DFT results

crystal & space group & system & theory & remark & surface energy [J/m2] \\
\hline
In$_5$P$_3$As$_2$ & No. 166 & (11-20) facet, 5.8 Å slab & DFT (LDA) & doubtful: it includes the strain energy of another functional's geometry & 0.8 \\
Mn2Fe3Pt2Ni3 & P4mm & (110) surface, 7.3 Å film & DFT (r2SCAN) & not the ground state & 2.0 \\
Ta6Nb5 & C2/m & (100) surface, 11.7 Å film & r2SCAN+rVV10 & doubtful: it includes the strain energy of another functional's geometry & 3.0 \\
Sc$_5$ZrN$_6$ & No. 12 & (010) facet, 4.8 Å slab & MACE-MPA-0 (machine-learned potential) & - & 2.7 \\
LaZnNiGe2 & I-4m2 & (100) surface, 8.3 Å film & DFT-PBEsol & - & 1.4 \\
AgCu3Ni2Sn2 & R-3m & (11-20) surface, 4.3 Å film & DFT-PBEsol & - & 1.2 \\
orthorhombic AgAlO$_2$ & - & (100) facet, 10.7 Å slab & r2SCAN+D3(BJ)-ATM & - & 1.4 \\
Ti$_4$Nb$_3$Pt$_2$ & No. 164 & (10-10) facet, 7.7 Å slab & PET-OMat-S (machine-learned potential) & - & 2.2 \\
PtPdNi$_2$ & No. 166 & (11-20) facet, 5.3 Å slab & DFT-PBEsol & - & 2.2 \\
LuSn2 & Cmcm & (001) surface, 10.6 Å film & hybrid DFT (HSE06) & doubtful: it includes the strain energy of another functional's geometry & 1.0 \\
Ti$_2$WRh & No. 123 & (110) facet, 8.7 Å slab & PET-OMat-S (machine-learned potential) & - & 2.3 \\
HfCu$_2$Al & No. 194 & (10-10) facet, 3.6 Å slab & BEEF-vdW & doubtful: it includes the strain energy of another functional's geometry & 2.1 \\
Nb$_2$Pt$_3$ & No. 71 & (001) facet, 21.2 Å slab & PET-MAD-S 1.6 (machine-learned potential) & - & 2.3 \\
VNi$_2$Ga & No. 139 & (100) facet, 7.8 Å slab & PET-OMat-S (machine-learned potential) & - & 1.8 \\
TiCu4 & Pnma & (001) surface, 6.4 Å film & DFT-PBEsol & - & 2.1 \\
W$_2$CoPt & No. 139 & (100) facet, 7.5 Å slab & hybrid DFT (HSE06) & doubtful: it includes the strain energy of another functional's geometry & 3.3 \\
MgLa2Zn & P4/mmm & (110) surface, 10.7 Å film & r2SCAN+SOC & doubtful: it includes the strain energy of another functional's geometry & 0.8 \\
ScAgSe$_2$ & No. 19 & (100) facet, 7.9 Å slab & DFT (r2SCAN) & - & 0.4 \\
CaIrO$_3$ & No. 62 & (001) facet, 7.9 Å slab & DFT (LDA) & doubtful: it includes the strain energy of another functional's geometry & 2.0 \\
V2MnRu3 & P4/mmm & (101) surface, 5.7 Å film & DFT (r2SCAN) & not the ground state & 2.8 \\
Mn4FeNi5 & C2/m & (110) surface, 7.7 Å film & DFT (LDA) & doubtful: it includes the strain energy of another functional's geometry & 2.7 \\
SnPo & No. 216 & (110) facet, 12.7 Å slab & DFT (r2SCAN) & doubtful: the cells may differ in a second way, such as a distortion that only some of them made, so their differences needn't come from the stated change & 0.0 \\
KInGe2O6 & C2/c & (001) surface, 10.9 Å film & DFT-PBEsol & - & 0.9 \\
Ag3Cu4 & I4/mmm & (100) surface, 4.2 Å film & DFT-PBEsol & - & 1.5 \\
TiAuZn$_2$ & No. 216 & (110) facet, 6.6 Å slab & DFT-PBEsol & - & 1.5 \\
AgAuCuSn & No. 156 & (11-20) facet, 8.4 Å slab & PET-OMat-S (machine-learned potential) & - & 0.7 \\
Rh$_7$Pt$_2$ & No. 162 & (0001) facet, 19.8 Å slab & mBEEF & doubtful: it includes the strain energy of another functional's geometry & 2.2 \\
ZrRhCuIn & No. 216 & (110) facet, 4.5 Å slab & WC & doubtful: it includes the strain energy of another functional's geometry & 1.7 \\
KScSe2 & R-3m & (11-20) surface, 9.9 Å film & hybrid DFT (HSE06) & - & 0.5 \\
MgCd2Hg2Te5 & Imm2 & (100) surface, 9.2 Å film & r2SCAN+SOC & doubtful: it includes the strain energy of another functional's geometry & 0.2 \\
HfTi$_2$VO$_8$ & No. 71 & (001) facet, 9.9 Å slab & DFT-PBEsol & - & 0.9 \\
RuIn$_3$ & No. 136 & (100) facet, 14.0 Å slab & vdW-DF2 & doubtful: it includes the strain energy of another functional's geometry & 1.0 \\